| compound | case | functional | remark | result |
|---|---|---|---|---|
| wurtzite-type GaN with zinc substituted on 12.5% and germanium on 12.5% of the cation sites | fully relaxed, single Ga₃₆Zn₆Ge₆N₄₈ SQS | DFT (LDA) | not checked against measurements | a-axis lattice constant 3.155 Å; c lattice parameter 5.147 Å |
| polar Pca2₁ phase of HfO₂ with 6.25 cat.% Ba and compensating vacancies on 3.12% of O sites | (111) film, +2% epitaxial strain, one Hf₃₀Ba₂O₆₂ SQS supercell | DFT (LDA) | not checked against measurements | a-axis lattice constant 5.218 Å; unit-cell parameter b 5.018 Å; c lattice parameter 5.094 Å |
| polar orthorhombic (Pca21) Hf₀.₅Zr₀.₅O₂ with Y on 12.5% of the cation sites and Mo on 6.25% of the cation sites | fully relaxed, single Hf₁₃Zr₁₃Y₄Mo₂O₆₄ SQS | DFT (LDA) | not checked against measurements | a-axis lattice constant 5.226 Å; unit-cell parameter b 5.028 Å; c lattice parameter 5.043 Å |
| zb-AlN:Ga,Y with Ga on 12.5% and Y on 12.5% of cation sites | fully relaxed, single Al₃₆Ga₆Y₆N₄₈ SQS | r²SCAN+rVV10 | not checked against measurements | a-axis lattice constant 4.488 Å |
| perovskite BaTiO₃ supercell of 8 formula units with 1 Ti replaced by Ga and another 1 by Ta | most stable configuration found, fully relaxed, monoclinic Cm, pseudocubic a ≤ b ≤ c | r²SCAN+rVV10 | not checked against measurements | a-axis lattice constant 3.999 Å; b lattice parameter 3.999 Å; unit cell parameter c 4.031 Å; cell volume per formula unit 64.46 Å3; mean interoctahedral B–X–B bond angle 174.6 degrees; largest departure of a unit-cell angle from 90° 0.1 degrees |
| zb-ZnO:Li,Ga with Li on 16.7% and Ga on 16.7% of cation sites | fully relaxed, single Zn₃₂Li₈Ga₈O₄₈ SQS | DFT (LDA) | not checked against measurements | a-axis lattice constant 4.451 Å |
| zb-AlN:In,La with In on 4.17% and La on 4.17% of cation sites | fully relaxed, single Al₄₄In₂La₂N₄₈ SQS | DFT-r2SCAN | not checked against measurements | a-axis lattice constant 4.445 Å |
| ZB AlN containing 8.33% antimony (cation basis) | fully relaxed, single Al₄₄Sb₄N₄₈ SQS | DFT (LDA) | not checked against measurements | a-axis lattice constant 4.402 Å |